O vacancy with added H near the interface of SiO2 on the polar faces of 4H-SiC, 0.9 Å into the amorphous SiO2 from interface 1, the Si face (0001) of 4H-SiC against SiO2; HISS (remark: one site in one model; a metastable level in HSE06; the passivant doesn't stay bonded at the defect; the same calculation in HSE06 missed its lab check); ε(+3/+2) − E_VBM, 4H-SiC: 1.05 eV